Simulation summary

We ran GGA-PBEsol on a neutral vacant Ge site (VGe) in PdNi3GeSi3 [Pm] (32 atoms per supercell, pure elements as reference) and found that its formation energy is 1.55 eV. We ran r²SCAN+SOC on Sn-site Al (AlSn) in NbSnS2Se2 [P-3m1] (1 in every 4 substituted) (remark: doubtful: it includes the strain energy of another functional's geometry) and found that its substitution energy is -1.48 eV. When a (11-20) slab of NaAgCdSe2 [P3m1] (4.3-Å-thick slab) is calculated with GGA-PBEsol, the mean distance to the nearest neighbour is 2.592 Å, the distance between the film's outermost nuclei is 3.201 Å and the shortest distance between two atoms is 2.485 Å. When Zn substituting for Ga in TiCoPdGa [I-4m2] (1 in 8) is calculated with r²SCAN, the substitution energy is 0.36 eV. We ran LDA on a (100) slab of La2YNi2B2N3 [I4/mmm] (3.6-Å-thick slab) (remark: doubtful) and found that its density of states within about 0.2 eV of the Fermi level is 0.501 states/eV per atom. We ran r²SCAN on ScTa3Ru4 [P4/mmm] and found that its volume is 15.7 Å³/atom. We ran MVS on a (010) slab of NaSnF2Br [P21/m] (4.0-Å-thick slab) and found that its electron affinity is 1.53 eV. When F-site H (HF) (site 3 of 4) in Ba2WO3F4 [Cc] (1 in every 16 substituted) is calculated with DSH, the calculated widest gap near the Fermi level is 4.463 eV and the calculated gap between filled and empty levels is 4.463 eV. When Cs2OsO4 [I-42m] is calculated with r²SCAN, the shear modulus (Hill average) is 2.83 GPa, the Young's modulus (Hill average) is 7.98 GPa, the elastic constant C11 is 25.22 GPa, the elastic constant C12 is 12.03 GPa, the elastic constant C13 is 11.02 GPa and the elastic constant C33 is 17.58 GPa. We ran HSE on W-site In (InW) in tungsten dioxide [Fm-3m] (1 in every 8 substituted) and found that its substitution energy is -2.69 eV. We ran HSE on a neutral vacant Sc site (VSc) in ScTiPd2 [P4/mmm] (32 atoms per supercell) and found that its density of states within about 0.4 eV of the Fermi level is 0.633 states/eV per atom. When neutral antisite La on the Al sublattice (LaAl) (5-fold site) in La2Ag4ZnAl3 [C222] (30 atoms per supercell, pure elements as reference) is calculated with r²SCAN, the formation energy is 1.34 eV. When a (110) slab of Ti3MoN2 [C2/m] (11.3-Å-thick slab) is calculated with HSEsol, the calculated band gap is 0.00 eV. When a neutral Ni vacancy in NiAg2Zn5 [I4/mmm] (32-atom cell) is calculated with r²SCAN+rVV10, the density of states within about 0.4 eV of the Fermi level is 0.255 states/eV per atom. When the (100) surface of K5H4F [Immm] (7.8 Å film) is calculated with r²SCAN+rVV10, the calculated smallest direct gap is 3.385 eV. We ran GGA-PBEsol on the (001) surface of CdHgTe2 [Pnma] (6.0 Å film) and found that its ionization energy is 4.67 eV. We ran HSE on Sc-site Ti (TiSc) in ordered Sc0.25In0.5Al0.25N [Amm2] (1 in every 4 substituted) (remark: doubtful: it includes the strain energy of another functional's geometry) and found that its substitution energy is 0.92 eV. When P-site Si (SiP) in B8 aluminum phosphide (1 in every 24 substituted) is calculated with GGA-PBEsol, the substitution energy is 1.81 eV. When ordered Sn0.5Ge0.5SSe [Cm] is calculated with HSE06+D3 (remark: doubtful: differences from other cells or methods may come from unequal k-meshes, smearings or other settings), the hole mass (harmonic mean over directions) is 0.579 m_e. When ordered Al0.8In0.2P0.4Sb0.6 [Imm2] is calculated with rSCAN (remark: doubtful: it includes the strain energy of another functional's geometry), the energy of mixing from In5P2Sb3 and Al5P2Sb3 in the Imm2 structure is 13.37 meV/atom. When P substituting for S (site 1 of 7) in Hf3ZrS7Se [P3m1] (1 in 28) is calculated with r²SCAN+D3(BJ), the substitution energy is 3.02 eV. When TaPt [Cmcm] is calculated with PET-MAD-S 1.6 (machine-learned potential), the shear modulus (Hill average) is 61.96 GPa, the Young's modulus (Hill average) is 171.7 GPa, the Poisson's ratio (Hill average) is 0.386, the longitudinal speed of sound in a polycrystal is 4.190 km/s, the transverse speed of sound in a polycrystal is 1.808 km/s and the elastic Debye temperature is 239.0 K. We ran r²SCAN on a neutral vacant Ni site (VNi) in PtNiCu2 [P4/mmm] (32 atoms per supercell) and found that its mean outward shift of the defect site's first shell of neighbours is -0.015 Å and its largest shift of a host atom is 0.021 Å. When ordered Cd0.875Hg0.125Se [P3m1] is calculated with HSE, the calculated widest gap near the Fermi level is 1.099 eV and the calculated gap between filled and empty levels is 1.099 eV. We ran r²SCAN on a (10-10) slab of Ca3MnGa3Ge2 [P-62m] (12.0-Å-thick slab) and found that its work function is 2.89 eV. We ran r²SCAN on P-site Te (TeP) (site 3 of 3) in Na2Ge3P3 [P-1] (1 in every 18 substituted) and found that its lattice constant a is 3.630 Å, its lattice constant b is 9.110 Å, its lattice constant c is 11.35 Å, its mean distance from the doped site to its 3 nearest neighbours is 2.706 Å and its change in volume per atom is 1.383 %. When the (110) surface of Mg3IrAu2 [P4/mmm] (4.4 Å film) is calculated with r²SCAN, the mean distance to the nearest neighbour is 2.641 Å, the distance between the film's outermost nuclei is 2.827 Å and the shortest distance between two atoms is 2.417 Å. When BaPbFeNbO6 [F-43m] is calculated with SCAN, the largest spin moment on one atom is 4.105 μB. When Cu9SbAs2S12 [I-42m] is calculated with LDA, the density of states within about 0.4 eV of the Fermi level is 0.264 states/eV per atom. We ran HSE on Sc2BiSbO8 [Immm] and found that its bulk modulus is 183 GPa. When RhIn4 [P4/mmm] is calculated with LDA, the density of states within about 0.2 eV of the Fermi level is 0.531 states/eV per atom. When Pd6InSb [P-6m2] is calculated with PBEsol+DMFT, the calculated band gap is 0.00 eV.